{"formula": "vanadium(III) nitride (VN)", "sg": "P6₃/mmc", "case": "biaxial ε∥ = -3%, (0001) plane", "xc": "DFT (PBEsol)", "lowest zone-center optical phonon frequency (negative if imaginary) [cm^-1]": 311.4}
{"formula": "Cs₂InYBr₆", "sg": "Fm3̄m", "case": "in the Cs₂NaYBr₆ lattice", "xc": "DFT (PBEsol)", "lowest zone-center optical phonon frequency (negative if imaginary) [cm^-1]": -41.87}
{"formula": "trinickel disulphide (Ni₃S₂)", "sg": "R32", "xc": "r2SCAN meta-GGA", "lowest zone-center optical phonon frequency (negative if imaginary) [cm^-1]": 192.9}
{"formula": "β-gallium monosulfide", "sg": "P6₃/mmc", "case": "biaxial ε∥ = +3%, (0001) plane", "xc": "DFT-LDA", "lowest zone-center optical phonon frequency (negative if imaginary) [cm^-1]": 20.96}
{"formula": "ScInN₂", "sg": "R3̄m", "case": "+2% biaxial (0001) strain at constant perpendicular cell length", "xc": "DFT (PBEsol)", "lowest zone-center optical phonon frequency (negative if imaginary) [cm^-1]": 119.3}
{"formula": "HgZnS₂", "sg": "P3m1", "case": "in the HgZnSe₂ lattice", "xc": "Stillinger-Weber (force field)", "lowest zone-center optical phonon frequency (negative if imaginary) [cm^-1]": 77.92}
{"formula": "cubic diamond (carbon)", "case": "biaxial ε∥ = -1%, (001) plane", "xc": "CHGNet 0.3.0 (machine-learned potential)", "lowest zone-center optical phonon frequency (negative if imaginary) [cm^-1]": 1017}
{"formula": "Ba₂ZrPbO₆", "sg": "P4/mmm", "xc": "MACE-MPA-0 (machine-learned potential)", "lowest zone-center optical phonon frequency (negative if imaginary) [cm^-1]": -60.49}
{"formula": "Si3C5", "sg": "P-43m", "case": "-1.5% biaxial strain in the (001) plane", "xc": "SevenNet-l3i5 (machine-learned potential)", "lowest zone-center optical phonon frequency (negative if imaginary) [cm^-1]": 363.4}
{"formula": "TiAl", "sg": "P-6m2", "case": "+1.6% biaxial strain in the (11-20) plane, other dimensions held", "xc": "PET-OMat-S (machine-learned potential)", "lowest zone-center optical phonon frequency (negative if imaginary) [cm^-1]": 158.3}
{"formula": "aluminium antimonide (AlSb)", "sg": "Cmcm", "case": "uniaxial strain ∥ [010]: -1.5%", "xc": "DFT (PBE)", "lowest zone-center optical phonon frequency (negative if imaginary) [cm^-1]": 66.61}
{"formula": "strontium carbonate (SrCO₃)", "sg": "R3̄c", "case": "in the CaCO₃ lattice", "xc": "DFT (PBEsol)", "lowest zone-center optical phonon frequency (negative if imaginary) [cm^-1]": -144.6, "average ε∞": 2.874, "mean long-wavelength refractive index": 1.695, "optical anisotropy Δn (ne − no)": -0.191, "observed": "unstrained SrCO3 (Pnma): refractive index = 1.61 (at 589 nm); unstrained SrCO3 (strontianite, Pnma): size of the birefringence = 0.15 (single crystal, at 589 nm)"}
{"formula": "BiSbTe₃", "sg": "Cc", "xc": "PET-MAD-S 1.6 (machine-learned potential)", "lowest zone-center optical phonon frequency (negative if imaginary) [cm^-1]": 30.00}
{"formula": "Hg₃S₂Se", "sg": "C2", "xc": "MACE-MPA-0+D3(BJ) (machine-learned potential)", "lowest zone-center optical phonon frequency (negative if imaginary) [cm^-1]": 30.61}
{"formula": "TiWC", "sg": "P3m1", "case": "2.5 GPa", "xc": "PET-MAD-S 1.6 (machine-learned potential)", "lowest zone-center optical phonon frequency (negative if imaginary) [cm^-1]": 174.4}
{"formula": "HgZnTe₂", "sg": "P4̄m2", "xc": "DFT-LDA", "lowest zone-center optical phonon frequency (negative if imaginary) [cm^-1]": 32.10}